| compound | space group | system | method | ΔE<sub>sub</sub> [eV] |
|---|---|---|---|---|
| monoclinic SnGe<sub>6</sub>Si<sub>9</sub> | Pm | Ga<sub>Si</sub> (site 1 of 9), 1 in every 18 substituted | SevenNet-0 (machine-learned potential) | 0.1 |
| trigonal Ni<sub>6</sub>ScSi<sub>6</sub> | P-31m | Co<sub>Ni</sub>, 1 in every 18 substituted | r2SCAN | 0.2 |